At the DFT (r2SCAN) level, the rhodium iridium arsenide RhIrAs₆ (space group C2/m) shows a field gradient's asymmetry (Rh) of 0.10, a field gradient Vzz (Ir) of -2.38 ×10²¹ V/m², a field gradient's asymmetry (Ir) of 0.14, a quadrupole coupling size (Ir) of 46.9 MHz and a highest NQR line (Ir) of 23.5 MHz.
At the HSE06+SOC level, CsLaZnTe3 (space group Cmcm) shows a undoped Seebeck coefficient with scattering by density of states (900 K) of -358 μV/K.
At the r2SCAN+SOC level, the Y-Ru-Zn compound Y₂Ru₃Zn (space group R-3m) shows a magnetic anisotropy constant of 0.86 MJ/m³ and a magnetic anisotropy energy of 0.19 meV per magnetic atom.
At the DFT (r2SCAN) level, CaFeSi2 (space group P21/m) shows a mean field temperature of 537 K and a Curie Weiss temperature of -370 K.
According to r2SCAN+SOC, the Zr-Co-Ir-Cu compound Zr₈Co₂IrCu (space group C222) has an orbital moments (spins along c, Ir) of 0.006 μB and an orbital moments (spins along b, Ir) of 0.004 μB.
According to DFT (r2SCAN), Pd6AuGa2 (space group Fmmm) has a field gradient Vzz (Au) of -5.45 ×10²¹ V/m², a field gradient's asymmetry (Au) of 0.24, a quadrupole coupling size (Au) of 72.0 MHz and a highest NQR line (Au) of 36.3 MHz.
According to DFT (r2SCAN), the 193Ir Mössbauer effect in barium europium iridium oxide Ba₃EuIr₂O₉ (space group C2/c) has a quadrupole splitting (Ir) of 4.61 mm/s, a field gradient Vzz (Ir) of 29.9 ×10²¹ V/m² and a field gradient's asymmetry (Ir) of 0.08.
At the DFT (r2SCAN) level, scheelite-type NaReO₄ (at a temperature of 300 K) shows a frequency below which heat is carried in 100 nm grains (90%) of 901 cm-1.
According to DFT (r2SCAN), the erbium iridium germanide ErIrGe₂ (space group Immm) has a field gradient Vzz (Ir) of -14.9 ×10²¹ V/m², a field gradient's asymmetry (Ir) of 0.70, a quadrupole coupling size (Ir) of 293 MHz and a highest NQR line (Ir) of 158 MHz.
According to DFT (r2SCAN), IrP2O7 (space group P-1) has a sizes of spin moments (with spin-orbit coupling, Ir) of 0.24 μB.
At the DFT (r2SCAN) level, the Hf-Nb-Mn compound HfNbMn (space group Imma) (remark: With all its spins parallel, the crystal lies 39 meV per spin above this order in r2SCAN, which is far less than in the model. So its spins don't follow the model, and none of these values can be relied on) shows a mean spins by Hirshfeld partitioning (Mn) of 2.90 μB.
At the r2SCAN+SOC level, the Co-Ga compound Co₃Ga₄ (space group R-3m) shows a magnetic anisotropy constant of 0.53 MJ/m³ and a magnetic anisotropy energy of 0.099 meV per magnetic atom.
At the r2SCAN+U level, the magnesium cobalt iron oxide MgCoFeO₄ (space group P4₁22) shows an energy above hull of 34 meV/atom and a density of 4.75 g/cm³.
According to HSE06+SOC, Zr₂N₂Se (space group P6₃/mmc) has a undoped Seebeck coefficient with scattering by density of states (600 K) of -362 μV/K and a undoped Seebeck coefficient with scattering by density of states (900 K) of -330 μV/K.
According to DFT (r2SCAN), the 197Au Mössbauer effect in Ba-Rh-Pt-Au compound Ba₆Rh₂PtAu (space group R3) has a quadrupole splitting (Au) of -1.25 mm/s, a field gradient Vzz (Au) of -11.8 ×10²¹ V/m² and a field gradient's asymmetry (Au) of 0.00.
According to DFT (r2SCAN), the cerium nickel beryllium phosphide CeNiBeP₂ (space group I-4m2) has a magnetic moment of 0.17 μB/atom.
At the DFT (r2SCAN) level, the Mn-Pt-Zn compound MnPtZn₄ (space group P2₁/m) shows a field gradient Vzz (Pt) of -9.98 ×10²¹ V/m² and a field gradient's asymmetry (Pt) of 0.26.
According to DFT (r2SCAN), NbNi2Ru (space group P4/mmm) has a universal anisotropy index of 0.92.
At the DFT (r2SCAN) level, the thallium titanium tungsten oxide Tl₂TiW₃O₁₂ (space group C2) shows a theoretical band gap with spin-orbit coupling of 3.24 eV.
At the DFT (r2SCAN) level, La4ZnN2 (space group Cmcm) shows an energy above hull of 96 meV/atom, a cohesive energy of 4.74 eV/atom, a states at Fermi level of 0.64 per eV per atom, an unenhanced Sommerfeld coefficient of 10.57 mJ/(mol K²) and a density of 6.46 g/cm³.
At the r2SCAN+SOC level, the Ni-Pt compound Ni₃Pt (space group Pmm2) shows an orbital moments (spins along c, Pt) of 0.088 μB and an orbital moments (spins along b, Pt) of 0.086 μB.
At the r2SCAN with HSE06 band edges level, V on Y's site in Cs3Y(PO4)2 (space group P21) (site 2a at 0.16 0.15 0.66, in the growth that favours it most) shows a formation energy with Fermi level in mid gap of 0.00 eV.
At the r2SCAN+SOC level, the Ni-Pt-Cu compound NiPt₂Cu (space group R-3m) shows an orbital moments (spins along c, Ni) of 0.045 μB, an orbital moments (spins along c, Pt) of 0.021 μB, an orbital moments (spins along a, Ni) of 0.011 μB, an orbital moments (spins along a, Pt) of 0.047 μB and an orbital moments (spins along a, Cu) of -0.007 μB.
According to DFT (r2SCAN), the barium plutonium oxide Ba₃PuO₆ (space group P2₁/c) has a sizes of spin moments (with spin-orbit coupling, Pu) of 0.11 μB.
At the DFT (r2SCAN) level, the radium americium tantalum oxide Ra₂AmTaO₆ (space group R-3) shows a site moments (Am) of 5.37 μB.
According to DFT (r2SCAN), Ni2AuSi4 (space group R-3m) has a quadrupole coupling size (Au) of 384 MHz and a highest NQR line (Au) of 192 MHz.
At the DFT (r2SCAN) level, SrPtAsO₆ (space group P312) shows a spin wave stiffness of 147 meV Å² and an exchange stiffness of 0.49 pJ/m.
At the hybrid DFT (HSE06) level, the sodium chromium zirconium telluride Na₃Cr₂ZrTe₆ (space group C2/m) shows a theoretical band gap of 0.28 eV.
According to hybrid DFT (HSE06), Br on S's site in CoAsS (space group Pmn21) (remark: further charges may be stable) has a transition level above valence band (+1/0) of 0.50 eV and a transition level below conduction band (+1/0) of 0.32 eV.
According to r2SCAN with HSE06 band edges, substitutional W on the Ti site in ordered PbZr₀.₅Ti₀.₅O₃ (space group R3m) (at the defect's most favorable μ limit) has a formation energy with Fermi level in mid gap of -0.60 eV.
At the r2SCAN+U shifted to the HSE06 gap level, Ce(OH)₂Cl (space group P2₁/m) shows a refractive index at long wavelengths of 1.76, an electronic permittivity of 3.08, a refractive index at 589 nm of 1.77, a birefringence at long wavelengths of 0.030, a birefringence at 589 nm of 0.031 and a Abbe number of 61.
At the DFT (r2SCAN) level, Zr3PdPt2InAl2 (space group Amm2) shows a field gradient Vzz (Pt) of 27.9 ×10²¹ V/m² and a field gradient's asymmetry (Pt) of 0.41.